Computed values

CuCrTe2 in R3m
functional: r2SCAN
remark: with spin-orbit coupling
energy above competing phases: 51 meV/atom